Computed values

Within DFT-PBEsol, the band of the rock of CH3 bonded to N (the 2nd highest in wavenumber of 3 such; 3 modes per cell) at the reacting site after the step La-O-H* + Hf(NMe2)4 → La-O-Hf(NMe2)3* + HNMe2 (earlier: LaCp3 binds at O-H and loses Cp as CpH, then H2O replaces the grafted group's Cp with OH, releasing CpH (twice)) on α-cristobalite SiO2(101) with 4.9 single silanols per nm² (1.6 nm² cell) (remark: not checked against measurements; another conformer than in r2SCAN+rVV10; other bonds also changed, which the equation doesn't show; the product may have lower forms) is found to have an infrared band strength per cell for out-of-plane polarisation of 1.6 km/mol.
The band of the C-C stretch of CH2 bonded to C and Ru (mixed with the C-C stretch of CH3 bonded to C; the lower in wavenumber of 2 such; one mode per cell) at the reacting site after the step Ru(dmbd)(CO)3 → Ru(dmbd)(CO)2* + CO (dmbd = 2,3-dimethylbutadiene) on β-Si3N4(0001) functionalized with NH2 at 6.0/nm² and NH at 6.0/nm² (cell covering 1.5 square nanometres) was studied in DFT-PBEsol (remark: not checked against measurements; the product may have lower forms), where its infrared band strength per cell for out-of-plane polarisation equals 0.0 km/mol.
The band of the scissor of SiH2 bonded to C and Ge (one mode per cell) at the reacting site after the step SiH3CH3(g) → SiH2CH3* + H* (at the two atoms of one dimer (bare Si and bare Ge)) on silicon (001) (clean, 2x1 reconstruction) (cell covering 2.4 square nanometres) was studied in DFT-PBEsol (remark: not checked against measurements; the product may have lower forms), where its infrared band strength per cell for out-of-plane polarisation equals 1.8 km/mol.